crystal; system; method; remark; result
gas-phase dissociative ionization e⁻ + EtPO3H2 → PO(OH)2 + C2H5⁺ + 2 e⁻; parent molecule: ethylphosphonic acid; ωB97M-V//ωB97X-D3(BJ); not checked against measurements; thermochemical threshold at 0 K 11.90 eV
Ta(CH3OH)(NH2)_ad on N-term. ε-TaN(10-11); -; rev-vdW-DF2; this method missed its lab check; formation energy relative to Ta(s), CH4(g), H2O(g), NH3(g) and H2(g) -0.72 eV